{"formula": "InAl₃Ga₂Se₅S", "sg": "Cm", "xc": "PET-OMAD-S+D3(BJ) (machine-learned potential)", "shear modulus (Hill average) [GPa]": 20.78, "Young's modulus (Hill average) [GPa]": 52.44, "highest zone-centre vibration of the computed cell [cm⁻¹]": 435.4, "energy of mixing from InGa5Se5S and InAl5Se5S in the Cm structure [meV/atom]": -16.28, "Poisson's ratio (Hill average)": 0.262}
{"formula": "Sr₃Ca₃SnSi₂", "sg": "P-62c", "xc": "PET-MAD-S 1.6 (machine-learned potential)", "shear modulus (Hill average) [GPa]": 23.21, "Young's modulus (Hill average) [GPa]": 57.25, "highest zone-centre vibration of the computed cell [cm⁻¹]": 230.9, "energy of mixing from SrCaSn and SrCaSi in the P-62m structure [meV/atom]": 4.187, "Poisson's ratio (Hill average)": 0.233, "longitudinal speed of sound in a polycrystal [km/s]": 4.539}
{"formula": "CsAuZnSe2", "sg": "Cmme", "xc": "PBEsol", "shear modulus (Hill average) [GPa]": 9.69, "Young's modulus (Hill average) [GPa]": 25.48, "Poisson's ratio (Hill average)": 0.315}
{"formula": "Hf₃ZrPd₄Ge₄", "sg": "Pm", "xc": "r²SCAN", "shear modulus (Hill average) [GPa]": 82.65, "Young's modulus (Hill average) [GPa]": 212.6, "energy of mixing from ZrPdGe and HfPdGe in the Pnma structure [meV/atom]": -0.041, "Poisson's ratio (Hill average)": 0.286, "longitudinal speed of sound in a polycrystal [km/s]": 5.005, "transverse speed of sound in a polycrystal [km/s]": 2.738}
{"formula": "Ta₃NbV₆Si₆", "sg": "Amm2", "xc": "PET-MAD-S 1.6 (machine-learned potential)", "shear modulus (Hill average) [GPa]": 123.8, "Young's modulus (Hill average) [GPa]": 305.3, "Poisson's ratio (Hill average)": 0.233}
{"formula": "Mg₄NiO₅", "sg": "C2/m", "xc": "SevenNet-l3i5+D3(BJ) (machine-learned potential)", "shear modulus (Hill average) [GPa]": 108.2, "Young's modulus (Hill average) [GPa]": 267.3, "Poisson's ratio (Hill average)": 0.235, "longitudinal speed of sound in a polycrystal [km/s]": 8.586, "transverse speed of sound in a polycrystal [km/s]": 5.052, "elastic Debye temperature [K]": 794.4}
{"formula": "Mo3WCr9", "sg": "R3m", "xc": "PET-OMat-S (machine-learned potential)", "shear modulus (Hill average) [GPa]": 64.21, "Young's modulus (Hill average) [GPa]": 176.3, "highest zone-centre vibration of the computed cell [cm⁻¹]": 384.3, "energy of mixing from W4Cr9 and Mo4Cr9 in the R-3m structure [meV/atom]": 1.030, "Poisson's ratio (Hill average)": 0.373, "longitudinal speed of sound in a polycrystal [km/s]": 5.867}
{"formula": "Nb₃MoCu₂Al₆", "sg": "P3m1", "xc": "PET-OMat-S (machine-learned potential)", "shear modulus (Hill average) [GPa]": 93.67, "Young's modulus (Hill average) [GPa]": 231.0, "highest zone-centre vibration of the computed cell [cm⁻¹]": 527.5, "energy of mixing from Nb2CuAl3 and Mo2CuAl3 in the P63/mmc structure [meV/atom]": 0.315, "Poisson's ratio (Hill average)": 0.233, "longitudinal speed of sound in a polycrystal [km/s]": 6.642}
{"formula": "MnRu5Al4", "sg": "P4/mmm", "xc": "PET-OMat-S (machine-learned potential)", "shear modulus (Hill average) [GPa]": 103.4, "Young's modulus (Hill average) [GPa]": 262.8, "elastic constant C11 [GPa]": 289.8, "elastic constant C12 [GPa]": 141.7, "elastic constant C13 [GPa]": 142.2, "elastic constant C33 [GPa]": 290.9}
{"formula": "Ag₂GeTe₃", "sg": "Cmc2₁", "xc": "PBEsol", "shear modulus (Hill average) [GPa]": 14.38, "Young's modulus (Hill average) [GPa]": 39.18, "Poisson's ratio (Hill average)": 0.362, "longitudinal speed of sound in a polycrystal [km/s]": 3.298, "transverse speed of sound in a polycrystal [km/s]": 1.532, "elastic Debye temperature [K]": 164.7}
{"formula": "Ti4AlSiN2", "sg": "P-6m2", "xc": "PET-MAD-S 1.6 (machine-learned potential)", "shear modulus (Hill average) [GPa]": 115.0, "Young's modulus (Hill average) [GPa]": 276.1, "elastic constant C11 [GPa]": 271.5, "elastic constant C12 [GPa]": 58.21, "elastic constant C13 [GPa]": 109.0, "elastic constant C33 [GPa]": 302.9}
{"formula": "Ni₈In₃AuZn₄", "sg": "Immm", "xc": "PET-OMat-S (machine-learned potential)", "shear modulus (Hill average) [GPa]": 42.71, "Young's modulus (Hill average) [GPa]": 115.9, "highest zone-centre vibration of the computed cell [cm⁻¹]": 240.9, "Poisson's ratio (Hill average)": 0.357, "longitudinal speed of sound in a polycrystal [km/s]": 4.458, "transverse speed of sound in a polycrystal [km/s]": 2.102}
{"formula": "TiWNiCu", "sg": "P4mm", "xc": "PET-OMat-S (machine-learned potential)", "shear modulus (Hill average) [GPa]": 65.79, "Young's modulus (Hill average) [GPa]": 175.7, "elastic constant C11 [GPa]": 280.5, "elastic constant C12 [GPa]": 143.2, "elastic constant C13 [GPa]": 123.9, "elastic constant C33 [GPa]": 260.2}
{"formula": "Sr4CaBi2O2", "sg": "P4/mmm", "xc": "SevenNet-0 (machine-learned potential)", "shear modulus (Hill average) [GPa]": 16.95, "Young's modulus (Hill average) [GPa]": 44.39, "elastic constant C11 [GPa]": 59.10, "elastic constant C12 [GPa]": 42.04, "elastic constant C13 [GPa]": 23.68, "elastic constant C33 [GPa]": 55.81}
{"formula": "CaPtZn₂", "sg": "R3m", "xc": "PET-OMat-S (machine-learned potential)", "shear modulus (Hill average) [GPa]": 20.77, "Young's modulus (Hill average) [GPa]": 55.75, "elastic constant C11 [GPa]": 120.0, "elastic constant C12 [GPa]": 79.31, "elastic constant C13 [GPa]": 26.98, "elastic constant C33 [GPa]": 69.11}
{"formula": "CuAlSSe", "sg": "Cc", "xc": "PET-OMat-S (machine-learned potential)", "shear modulus (Hill average) [GPa]": 31.61, "Young's modulus (Hill average) [GPa]": 82.84, "Poisson's ratio (Hill average)": 0.310, "longitudinal speed of sound in a polycrystal [km/s]": 5.284, "transverse speed of sound in a polycrystal [km/s]": 2.771, "elastic Debye temperature [K]": 338.1}